compound  space group  functional  net magnetization [μB/atom]
HfCrP  Pnma  r²SCAN  0.00
NiSnO3  R3c  r2SCAN+U  0.00
TaSeS  R3m  r2SCAN+rVV10  0.24
HgNp2Br8  C2/m  r2SCAN+rVV10  0.00
CoRh2Se4  C2/m  r²SCAN  0.00
CoCrTe4  P2/m  r2SCAN+rVV10  0.00
Ba5V5O14  C2/m  r2SCAN+U  0.29
Sr2FePtO6  P2_1/c  r²SCAN  0.00
Ni2ScSbO6  R3  r2SCAN+U  0.00
CuV2O6  P-1  r²SCAN  0.11
Sr4Ti4O11  Amm2  r²SCAN  0.10
tetragonal spinel CuMn2O4  -  r²SCAN  0.00
Ba2CoF6  I4/mmm  r2SCAN+U  0.00
MnSbS2Cl  Pnma  r2SCAN+rVV10  0.00
ZrVS4  C2/m  r2SCAN+rVV10  0.17
MnTe2O5  Pbcn  r2SCAN+U  0.00
Sr3CuPtO6  C2/c  r²SCAN  0.00
CrIrBr6  C2  r2SCAN+U+rVV10  0.38
Gd2ZrO5  Cmcm  r²SCAN  0.00
CrTeI  Pmmn  r2SCAN+rVV10  1.01
Ba2MnSbO6  I4/mmm  r2SCAN+U  0.40
Ba6Pt2As  C2/m  r2SCAN+rVV10  0.05
Mn2IBr3  P-3m1  r2SCAN+U+rVV10  0.00
Sc2Co12P7  P-6  r²SCAN  0.29